First-principles data

| compound | space group | case | theory | remark | mean electron mass [m_e] | experiment |
|---|---|---|---|---|---|---|
| ScGaGeSiO7 | P1 | - | r2SCAN+D3(BJ)-ATM | - | 0.47 | - |
| beta-Cu2HgI4 | - | +2.4% uniaxial strain parallel to [110] | LDA | - | 0.12 | - |
| SnZnO2 | P4mm | - | PBE+D3(BJ) | doubtful | 0.32 | - |
| GeSi5 | Imm2 | +3.6% shear strain between [100] and [001] | r2SCAN | - | 0.28 | - |
| Na2S | P6_3/mmc | at p = 4 GPa | PBE | - | 0.25 | - |
| HfTiSiGeO8 | I-4m2 | in the HfZrSiGeO8 lattice | PBEsol | doubtful | 3.34 | - |
| Na2Ca6BiSbO12 | R-3 | - | PBE+D3 | - | 0.57 | - |
| Cd2Cl3Br | P-6m2 | - | PBE | - | 0.24 | - |
| Ga6Al2P7As | P3m1 | +0.75% (0001) biaxial strain | r2SCAN | - | 0.20 | - |
| MgLa2O4 | I4/mmm | sheared by +0.75% between the [110] and [001] axes | r2SCAN+D4 | - | 0.55 | - |
| CdPb5S6 | Cmm2 | - | vdW-DF-cx | doubtful: the gap is so narrow that the bands may be inverted | 0.24 | - |
| InAlSb2 | Cm | ε = +2% along [001], all other strain components zero | PBE | - | 0.03 | - |
| Pb3S2Se | P-3m1 | - | PBE | doubtful | 0.14 | - |
| MgCdHgSe3 | P3m1 | - | PBEsol | doubtful: the gap is so narrow that the bands may be inverted | 0.03 | - |
| ReO3-type WO3 | - | - | PBEsol | doubtful | 0.23 | WO3 (P21/c): electron mass = 0.9 m_e (298 K, approximate value) |
| InScO3 | R3c | at p = 20 GPa | PBEsol | - | 0.42 | - |